DFT results

DFT-LDA predicts that GeSi$_{4}$C$_{5}$ (R3m) (+3% biaxial strain in the (0001) plane, other dimensions held) has a CBM effective mass of 0.32 m₀.
DFT (PBE) predicts that GaAlO3 (R3) has a calculated density of 5.104 g/cm3, a mean NN distance of 1.903 Å, an a-axis length of 4.936 Å and a c-axis lattice parameter of 26.77 Å.
MACE-MPA-0+D3(BJ) (machine-learned potential) predicts that MgZnSn2O6 (R3) has an E$_{form}$ of -2.1 eV per atom.
MACE-MPA-0 (machine-learned potential) predicts that RuCoSnAl (P4mm) has a V/N of 14 Å3/atom.
DFT (PBEsol) predicts that TiCrC2 (R-3m) (-2.4% uniaxial strain along [0001]) has a lowest q = 0 optical phonon frequency ν$_{opt}$ (minus sign if imaginary) of 192.8 cm^-1.
HSE06 hybrid DFT predicts that TiZrSr$_{2}$O$_{6}$ (I4/m) has a calculated band gap E$_{g}$ of 4.1 eV.
DFT-LDA gives Ni2Ge (P63/mmc) an E$_{form}$ of -0.3 eV per atom. Experiment gives Ni2Ge (Pnma) a formation enthalpy of -110.1 kJ/mol.
optB88-vdW gives LiNbO$_{2}$ (lithium niobite) (P6$_{3}$/mmc) (+2% biaxial strain in the (11-20) plane, other dimensions held) a CBM effective mass of 1.46 m₀.